PBE+U predicts that LaMnF7 in P21 has an a-axis length of 6.152 Å, a lattice parameter b of 5.655 Å, a lattice parameter c of 8.297 Å and an interaxial angle β in the conventional cell of 102.1 °.